Calculated properties

Bi6TeO12 (R-3), temperature: 300 | Boltzmann equation in PET-MAD, on a structure that the potential relaxed and DFT didn't | MFP below which phonons contribute 50% of κ_lat at 300 K (ML potential, BTE) 21.3 nm
MgCdS2 (R3m), temperature: 300 | Boltzmann equation in PET-MAD, on a structure that the potential relaxed and DFT didn't | MFP below which phonons contribute 50% of κ_lat at 300 K (ML potential, BTE) 32.9 nm | MLIP lattice thermal conductivity in the a direction at 300 K from the phonon BTE 10.54 W/m·K | lattice contribution to the thermal conductivity along b at 300 K (Boltzmann transport, ML interatomic potential) 10.54 W/m·K | c-axis lattice thermal conductivity at 300 K from the Boltzmann transport equation with a machine-learned potential 3.93 W/m·K